We ran PBEsol ΔSCF on r2SCAN geometries on S on N's site next to a vacancy of N in wurtzite AlN (P63mc) (charge -2, atom: S with 4 Al at 2.20 to 2.34 Å, part of the defect) (remark: such values missed their lab check, which had only other elements) and found that its S 2p BE shift referenced to the sulfur-on-nitrogen defect with charge +1 is -1.71 eV. When a S-on-Zn antisite (S_Zn) in sphalerite (ZnS) (charge +2, atom: S with 2 S at 1.99 to 2.13 Å, part of the defect) is calculated with r2SCAN ΔSCF (remark: such values missed their lab check, which had only other elements), the S 2p core-electron binding energy shift (ΔCEBE) relative to the pristine lattice is 2.50 eV, the S 2p initial-state CLS vs. defect-free bulk is 2.52 eV and the core-hole screening component of the sulfur 2p XPS chemical shift vs. the defect-free crystal is -0.02 eV. We ran r2SCAN ΔSCF on a Ti–C defect pair (Ti_Mo–C_S) in 2H-MoS₂ (P6₃/mmc, No. 194) (2H polytype, at the measured lattice, charge 0, atom: S with 1 C at 2.01 Å, 2 Mo at 2.42 Å and 1 Ti at 2.43 Å, 2.0 Å from the defect) (remark: such values missed their lab check, which had only other elements; less sure, as charge may have moved towards the hole) and found that its S 2p core-electron binding energy shift (ΔCEBE) relative to the pristine lattice is 0.55 eV and its core-hole screening component of the sulfur 2p XPS chemical shift vs. the defect-free crystal is -0.02 eV. When Mg on Hf's site next to S on O's site in monoclinic HfO2 (P21/c) (charge -2, on the O site with 3 Hf at 2.04 to 2.14 Å, atom: S with 1 Mg at 2.32 Å, 4 Hf at 2.39 to 3.12 Å and 6 O at 2.74 to 2.94 Å, part of the defect) is calculated with PBEsol ΔSCF on r2SCAN geometries (remark: such values missed their lab check, which had only other elements), the S 2p BE shift referenced to the sulfur-on-oxygen defect with charge 0 is -0.74 eV. When a Si–S defect pair (Si_C–S_C) in 4H-SiC (P6₃mc, No. 186) (4H polytype, charge +2, on the C site with 4 Si at 1.89 Å, atom: S with 4 Si at 2.16 to 2.21 Å, part of the defect) is calculated with HSE06 ΔSCF on r2SCAN geometries (remark: such values missed their lab check, which had only other elements), the S 2p BE shift referenced to the sulfur-on-carbon defect with charge +2 is -0.08 eV.